With rev-vdW-DF2, we obtain for the band of the Si-O stretch of OH bonded to Si (mixed with the bend of OH bonded to Si; motion of the slab's own bonds; the lower in wavenumber of 2 such; 2 modes per cell) at the reacting site before the step B-O-H* + Hf(NMe2)4 → B-O-Hf(NMe2)3* + HNMe2 (earlier: BCl3 binds at O-H and loses Cl as HCl, then H2O replaces the grafted group's Cl with OH, releasing HCl (twice)) on α-cristobalite SiO2(101) slab bearing 4.9 single silanols (≡Si-OH) per square nanometer of surface (cell area 1.6 nm²) (remark: not checked against measurements) an infrared band strength per cell for out-of-plane polarisation of 150 km/mol.